{"formula": "Hg4LaCd", "sg": "#123", "xc": "SCAN", "theoretical VBM–CBM gap [eV]": 0.00}
{"formula": "Ca2PdNiZn", "sg": "#44", "xc": "HSE06", "theoretical VBM–CBM gap [eV]": 0.00}
{"formula": "ordered Hf0.5Zr0.25Ti0.25O2", "sg": "#35", "case": "-1.2% biaxial strain in the (001) plane", "xc": "HSEsol", "theoretical VBM–CBM gap [eV]": 4.40}
{"formula": "1T-SnSe2", "case": "-1% uniaxial strain along [0001]", "xc": "r2SCAN+D3(BJ)", "remark": "doubtful: two programs disagree under rev-vdW-DF2", "theoretical VBM–CBM gap [eV]": 0.86, "measured": "SnSe2 (P-3m1): band gap = 1.0 eV (n-type)"}
{"formula": "half-Heusler TiCoAs", "sg": "#216", "xc": "SCAN", "theoretical VBM–CBM gap [eV]": 1.55}
{"formula": "Au2Ge2BiSb", "sg": "#6", "xc": "HSE06", "theoretical VBM–CBM gap [eV]": 0.00}
{"formula": "KMgCdInSe2S2", "sg": "#5", "xc": "r2SCAN+D3(BJ)", "theoretical VBM–CBM gap [eV]": 2.02}
{"formula": "Cu3ZnGa2", "sg": "#123", "xc": "r2SCAN", "theoretical VBM–CBM gap [eV]": 0.00}
{"formula": "GaBrI2", "sg": "#12", "xc": "HISS+SOC", "theoretical VBM–CBM gap [eV]": 3.83}
{"formula": "ordered Ba0.8Ca0.2Te", "sg": "#166", "xc": "HSE06", "theoretical VBM–CBM gap [eV]": 2.23}
{"formula": "IBrCl2", "sg": "#2", "case": "at 4 GPa", "xc": "r2SCAN+D4", "theoretical VBM–CBM gap [eV]": 1.40}
{"formula": "BaSnTeO6", "sg": "#188", "case": "on the lattice of BaGeTeO6", "xc": "GW (G₀W₀@HSE06)", "theoretical VBM–CBM gap [eV]": 6.43}
{"formula": "IrCu2Al", "sg": "#139", "xc": "HSE06", "theoretical VBM–CBM gap [eV]": 0.00}
{"formula": "CsTlInNbTe4", "sg": "I222", "xc": "mBEEF", "theoretical VBM–CBM gap [eV]": 1.54}
{"formula": "CaMgVI6", "sg": "#149", "case": "-1% biaxial strain in the (0001) plane", "xc": "r2SCANh", "theoretical VBM–CBM gap [eV]": 3.58}
{"formula": "CoNi3Cu2Sn2", "sg": "#69", "case": "at 1.5 GPa", "xc": "HISS", "theoretical VBM–CBM gap [eV]": 0.00}